DFT results

Within HSE06 hybrid DFT, Li2HgBr4 (Fd-3m) is found to have a computed band gap of 2.87 eV. Within r2SCAN+U, Co2Mn3O8 (P4332) is found to have a density of 4.97 g/cm³ and an energy above competing phases of 23 meV/atom. In the lab, Co2Mn3O8 (orthorhombic, Pmn21) shows a density of 5.13 g/cm³. Within r2SCAN meta-GGA, Mo2Zn (P2_1/m) is found to have a net magnetic moment of 0.00 μB per atom. A (102)-oriented surface of CuZn2GaTe4 (I-42m) was studied in the study of adsorption in HSE06 (starting from r2SCAN+rVV10's structures), where its adsorption energy of O by HSE06 equals 1.80 eV, its adsorption energy of S by HSE06 equals 0.57 eV and its adsorption energy of O less that of S by HSE06 equals 1.23 eV. Mg27Te16Se7S4 (F-43m) was studied in r2SCAN+rVV10, where its volume equals 29.6 Å³ per atom. Ca2V2O7 (P4_12_12) was studied in r2SCAN meta-GGA, where its bulk modulus equals 87 GPa. Within r2SCAN meta-GGA, HfSi (I4_1/amd) is found to have a formation energy of -0.85 eV per atom. As measured, HfSi (Pnma) has a formation enthalpy of -142 kJ/mol (298 K). Ti3SnO (Pm-3m) was studied in r2SCAN+rVV10, where its net magnetic moment equals 0.64 μB per atom. Within rev-vdW-DF2, Bi2Te2S (P6_3mc) is found to have a density of 7.33 g/cm³ and an energy above competing phases of -14 meV/atom. In experiments on Bi2Te2S (tetradymite, R-3m), the density is 7.3 g/cm³ (natural mineral). A (001)-oriented surface of LuTe3 (P-1) was studied in r2SCAN+rVV10, where its work function equals 6.22 eV. The (001) surface of CsKLi4Se2S (P4/nmm) was studied in r2SCAN meta-GGA, where its semilocal electron affinity equals -0.64 eV and its semilocal ionisation energy equals 1.81 eV. Within optB86b-vdW, HfTe2 (P-3c1) is found to have a formation energy of -0.79 eV per atom. Hf4O7(TeO3) (P2_1) was studied in r2SCAN meta-GGA, where its volume equals 12.3 Å³ per atom. Within r2SCANh, Ho3Ga5 (Cmcm) (remark: 4f moments left out) is found to have a net magnetic moment of 0.00 μB per atom. Sr6MgFe2WO14 (P4/n) was studied in r2SCAN meta-GGA, where its formation energy equals -2.71 eV per atom. GdIn31O48 (P2) was studied in r2SCAN meta-GGA, where its density equals 7.06 g/cm³, its energy above competing phases equals 6 meV/atom and its cohesive energy equals 4.59 eV/atom. Sn9Sb6OSe2 (Cm) was studied in r2SCAN meta-GGA, where its volume equals 29.1 Å³ per atom. Within r2SCAN+D4, Li3Cu(C5H4O3N2)(C6H4O3N)2(C7H4O3)·4H2O (P1) (remark: the magnetic order is undecided) is found to have a net magnetic moment of 0.00 μB per atom. Within the study of adsorption in HSE06 (starting from r2SCAN's structures), the (010) surface of CuGaSi2P4 (Pc) (slab: large) is found to have an adsorption energy of H by HSE06 of -0.44 eV. Within r2SCAN meta-GGA, Cd2ScTaO6 (P2_1/c) is found to have a formation energy of -2.60 eV per atom. Rb2ZnGeSe4 (I-42m) was studied in HSEsol, where its formation energy equals -0.92 eV per atom. Within r2SCAN meta-GGA, Pb2Y2O7 (Fd-3m) is found to have a computed band gap of 1.52 eV. A (118)-oriented surface of MgPt4Ga (I4/mmm) was studied in r2SCAN meta-GGA, where its work function equals 4.85 eV. KY3H2F8 (F-43m) was studied in HSE06 hybrid DFT, where its computed band gap equals 6.62 eV. A (001)-oriented surface of CaSnF6 (P2_1/c) was studied in HSE06, as a correction to r2SCAN+rVV10, where its ionisation energy by HSE06 equals 11.82 eV and its electron affinity by HSE06 equals 3.91 eV. BaZr4Tc3Sb (I4/mmm) was studied in r2SCAN meta-GGA, where its volume equals 23.1 Å³ per atom. Within r2SCAN+rVV10, CuCdZnTe3 (C2/m) is found to have a formation energy of -0.28 eV per atom. A (001)-oriented surface of Cs2BaSiO4 (C2/m) was studied in r2SCAN meta-GGA, where its surface energy equals 0.47 J/m². Li2Rh2ZnAl2Si (P-4m2) was studied in HSE06 hybrid DFT, where its computed band gap equals 0.00 eV. Mg8Zn8Sn7Ge9AsN31 (P1) was studied in HSEsol, where its volume equals 12.4 Å³ per atom. The H interstitial in K3Pd8Hg (R3m) was studied in r2SCAN meta-GGA, where its binding energy of one added H atom equals 0.62 eV, its volume that one added H atom takes up equals 6.3 Å³ and its change of the cell's net moment with one H atom added equals 0.00 μB. Hf11MoN16 (P2) was studied in r2SCANh, where its computed band gap with spin-orbit coupling equals 0.93 eV, its density equals 12.62 g/cm³ and its energy above competing phases equals 137 meV/atom.